* orthorhombic (Pca2_1) HfO₂(001) ferroelectric capacitor with Ti-terminated TiN(111) electrodes at zero bias, 8 cation planes thick, rock-salt TiN strained to fit the film, abrupt single-domain model, polarization counted from cubic fluorite, with 1/2 O added and 1/2 H added for each outermost cation at its top interface, polarized toward the top interface, at the interface that the polarization points away from: r²SCAN+rVV10 (remark: not checked against measurements) area-normalised count of contacts from film oxygen to electrode titanium 22.9 per nm², shortest distance from a film oxygen atom to an electrode titanium atom 2.07 angstrom, average length of interfacial contacts between O atoms of the film and Ti atoms of the electrode 2.16 angstrom, area-normalised count of contacts from film hafnium to electrode titanium 28.0 per nm², shortest distance from a film hafnium atom to an electrode titanium atom 2.93 angstrom, average length of interfacial contacts between Hf atoms of the film and Ti atoms of the electrode 3.45 angstrom